Computed values

When an In atom (bonded to 6 O; 3.90 Å from the defect) at an O vacancy (charge 0; the missing O was bonded to 2 In and 1 Ga; nearest metals Ga at 1.5 Å, In at 1.6 Å, In at 2.3 Å, In at 3.2 Å and In at 3.5 Å) in In-Ga-Zn oxide (amorphous, 10:1:1 metal atomic ratio) is calculated with LAK on r2SCAN geometries (remark: such values missed their lab check, which had only other elements; a learned potential made the glass), the ¹¹⁵In C_Q is -168 MHz. When a V_O–S complex near the interface of Al₂O₃ with As-terminated In₀.₅Ga₀.₅As(001) (located 1.0 Å into the amorphous Al₂O₃ film from interface 1, the upper As-terminated (001) In₀.₅Ga₀.₅As surface) is calculated with r2SCAN meta-GGA (remark: one site in one model; includes a wider rearrangement of the stack; not checked against measurements), the sulfur binding energy (positive when bound, relative to the free atom) for a charge-conserving reaction at q = 0 is 4.26 eV, the E_bind(S) (relative to the isolated atom, εF at the VBM of In₀.₅Ga₀.₅As, positive if exothermic) is 4.26 eV, the binding energy with respect to free atomic sulfur for a mid-gap Fermi level in In₀.₅Ga₀.₅As (positive means favourable) is 4.26 eV and the sulfur binding energy referenced to the isolated atom in the n-type limit (Fermi energy at the CBM of In₀.₅Ga₀.₅As, positive if favorable) is 4.26 eV. We ran r2SCAN on r2SCAN+rVV10 geometries on an unsupported (110) nanosheet comprising 4 cationic layers of orthorhombic Pca21-HfO₂ (polar axis: c, adsorbates: none) (remark: not checked against measurements; it may have no barrier to the lower form; only metastable) and found that its surface energy (mean of both faces) is 1.74 J/m2, its ΔE vs. bulk monoclinic (P21/c) is 1054.2 meV per cation and its magnitude of the vacuum potential step across the slab is 0.00 eV. We ran r2SCAN+rVV10 on the band of the rock of CH3 bonded to N (mixed with the antisymmetric N-C stretch of CH3 bonded to N; the 2nd highest in wavenumber of 4 such; 10 modes per cell) at the reacting site after the step Hf(NMe2)4 → Hf(NMe2)3* + NMe2* on adsorbate-free Ru(0001) (1.0 nm² supercell) (remark: such values missed their lab check in r2SCAN+rVV10; the product may have lower forms) and found that its harmonic vibrational frequency of the band's lowest mode is 1046 cm-1 and its harmonic wave number of the uppermost mode in the band is 1145 cm-1. When an ordered monolayer of the thiol C6H6S (R-SH → RS* + H*, R = phenyl, H* on a surface anion) on clean hexagonal La₂O₃(0001) (coverage 3.74 molecules nm⁻², 2 per surface cell) is calculated with BEEF-vdW on rev-vdW-DF2 geometries (remark: not checked against measurements; includes a rearrangement of the surface), the average reaction energy per adsorbate (uncoated surface and gas as reference, negative = favourable) is -1.42 eV. When an ordered monolayer of the carboxylic acid C7H6O2 (R-COOH → RCOO* + ½ H2, R = phenyl) on bare TiC(100) (3.06 molecules per nm², 2 per cell) is calculated with rev-vdW-DF2 (remark: this kind of calculation missed its lab check), the monolayer height, measured from the uncoated surface's highest atom to the molecules' highest atom with H omitted is 6.9 Å. We ran r2SCAN meta-GGA on tantalum disilicide (P6₂22) (C40-type, sheared along [1̄21̄0] on the (0001) plane, remaining stresses relaxed to zero) and found that its E_strain at shear strain γ = 20% is 237.7 meV/atom, its E_strain at shear strain γ = 20.5% is 248.3 meV/atom, its E_strain at shear strain γ = 21% is 257.9 meV/atom, its E_strain at shear strain γ = 21.4% is 266.6 meV/atom, its E_strain at shear strain γ = 21.9% is 274.4 meV/atom and its E_strain at shear strain γ = 22.8% is 283.1 meV/atom. When the aqueous cleavage of the In-O bond of In(OH)2(H2O)-OGa(OH)2(H2O) (a cluster model of an oxide of In, Ga, Zn or Sn, such as IGZO or ITO) by HF with H3O⁺ (3 more waters included explicitly, 1 mol dm⁻³ etchant with its components already associated, metal first takes up the new ligand) is calculated with LC-ωPBE-D3(BJ)/SMD//B3LYP-D4 (remark: this method missed its lab check; the change with temperature is unreliable; the metal has fewer neighbors than in many solids, so may react far more easily than its film; the metal may hold too few waters; ωB97M-V's barriers on metals are below measured ones; forms with a further bridge, which can be much lower, were left out), the log10 of the Eyring rate constant per bond (s⁻¹) at 80 °C and 1 M preassociated etchant is 5.6. When an O atom (bonded to 1 In, 1 Ga and 2 Zn; 2.73 Å from the defect) at an O vacancy with one H 2.9 Å away (charge -1; as H on metal; the missing O was bonded to 1 In, 1 Ga and 2 Zn; the metals nearest to the vacant site are Ga at 1.7 Å, In at 1.9 Å, Zn at 2.2 Å, Zn at 2.3 Å and In at 3.6 Å) in In-Ga-Zn oxide (amorphous, 3:2:1 metal atomic ratio) is calculated with r2SCAN meta-GGA (remark: such values missed their lab check; a learned potential made the glass; it may ionize in a larger cell; metals trap two of the electrons, and in HSE06 such forms are almost never as stable as charge +1), the ¹⁷O NMR quadrupolar coupling parameter C_Q is -3.10 MHz and the EFG asymmetry parameter η is 0.45. When zirconia (P4₂/nmc) (tetragonal structure, uniaxial tension along [110], other stresses relaxed) is calculated with r2SCAN meta-GGA (remark: past the first instability in r2SCAN), the elastic strain energy per atom under a tensile strain of 20% is 487.8 meV/atom, the elastic strain energy per atom under a tensile strain of 22.5% is 601.9 meV/atom, the elastic strain energy per atom under a tensile strain of 25% is 725.2 meV/atom, the elastic strain energy per atom under a tensile strain of 27.5% is 857.1 meV/atom, the elastic strain energy per atom under a tensile strain of 30% is 996.7 meV/atom and the elastic strain energy per atom under a tensile strain of 32.5% is 1143.6 meV/atom. We ran r2SCAN meta-GGA on an Al atom occupying a Zn lattice site paired with a P atom occupying a Te lattice site in zinc telluride (charge 0, C3v symmetry, local vibrational mode: the 2nd highest of 6 found about its light atoms, 2-fold degenerate) (remark: the defect has a further local mode, which wasn't calculated; further local modes may be missing) and found that its harmonic wavenumber is 326 cm-1 and its ω_harm (64-site cell, 1 k-point) is 326 cm-1. We ran RPBE on copper volume diffusion in crystalline fcc iridium (remark: the same calculation in r2SCAN missed its lab check) and found that its activation enthalpy of diffusion, including any defect formation enthalpy is 3.81 eV.